{"compound": "Ca2ScNbO6", "space_group": "P2_1/c", "method": "r2SCAN", "Sc 3d PDOS per atom integrated over occupied states": 1.2, "occupied Sc 3d band center relative to the valence band maximum [eV]": -2.20, "Nb 4d PDOS per atom integrated over occupied states": 2.5, "occupied Nb 4d band center relative to the valence band maximum [eV]": -3.23, "O 2p PDOS per atom integrated over occupied states": 5.1, "occupied O 2p band center relative to the valence band maximum [eV]": -1.60}
{"compound": "V2NiPd", "space_group": "P4/mmm", "method": "r2SCAN", "V 3d PDOS per atom integrated over occupied states": 3.9, "V 3d-band center vs. E_F (occupied states) [eV]": -1.78, "Ni 3d PDOS per atom integrated over occupied states": 8.8, "Ni 3d-band center vs. E_F (occupied states) [eV]": -2.47, "Pd 4d PDOS per atom integrated over occupied states": 9.2, "Pd 4d-band center vs. E_F (occupied states) [eV]": -3.86}
{"compound": "Sc4Ga2O", "space_group": "I4/mmm", "method": "r2SCAN", "O 2p PDOS per atom integrated over occupied states": 4.9, "O 2p-band center vs. E_F (occupied states) [eV]": -6.97}
{"compound": "SnH3SBr3", "space_group": "Pmc2_1", "method": "r2SCAN+rVV10", "Sn 5s PDOS per atom integrated over occupied states": 1.9, "occupied Sn 5s band center relative to the valence band maximum [eV]": -6.14, "Sn 5p PDOS per atom integrated over occupied states": 1.5, "H 1s PDOS per atom integrated over occupied states": 0.6, "occupied H 1s band center relative to the valence band maximum [eV]": -8.39, "S 3p PDOS per atom integrated over occupied states": 4.0}